Simulation summary

At the LDA level, ZnMnSeTe (space group R-3m) (ferromagnetically ordered) shows a net magnetic moment of 0.85 μB/atom.